Simulation summary

Q: What does PBEsol on HSE06 geometries give for Tc at the Ge position in rutile GeO$_2$ [P4$_2$/mnm] (charge -1, spin 1, about D2h symmetry, nucleus: Ge with 6 O at 1.84 to 1.92 Å, 3.46 Å from the atom with the most spin, mean of 4 alike)?
A: The germanium-73 quadrupole coupling constant (QCC) is 22.1 MHz and the net unpaired spin inside the atomic Voronoi polyhedron is 0.005 electrons.